How well do first-principles methods describe ErH3 (Fm-3m)?

### Bulk modulus
| source | value | notes |
|---|---|---|
| r²SCAN | 107 GPa | calculated |
| experiment | 81 GPa | fcc metal sublattice, high-pressure phase, extrapolated to zero pressure, pressure derivative fixed at 4, equation of state fit |